Within PBEsol, Cs₄BiTaH₁₂ (P-3m1) is found to have a mean atomic volume of 18.1 Å3/atom.
Pt₂CuAl₆ (P-3m1) (external pressure of 6 GPa) was studied in PBEsol, where its mean atomic volume equals 15.9 Å3/atom.